{"formula": "AsSeBr", "sg": "No. 160", "xc": "DD-r2SCANH", "computed smallest direct gap [eV]": 1.679}
{"formula": "ordered InP0.5As0.25Sb0.25", "sg": "No. 115", "xc": "MGGAC", "computed smallest direct gap [eV]": 0.942}
{"formula": "GaAlSe3", "sg": "No. 161", "xc": "rSCAN", "computed smallest direct gap [eV]": 0.747}
{"formula": "YInAl2N4", "sg": "No. 82", "case": "ε_biax = +4.5% in the (001) plane, all other strains zero", "xc": "LDA", "computed smallest direct gap [eV]": 1.593}